* GdVO4 in I41/amd: DFT-HSE06 largest spin moment on one atom 6.941 μB